According to optB88-vdW//rev-vdW-DF2, the reaction CH3C(CH)CH3* → CH3C(C)CH3* + H* on Al-terminated D023-ZrAl3(110) (remark: the same calculation in rev-vdW-DF2 missed its lab check) has an Ea from the adsorbed reactant of 0.90 eV.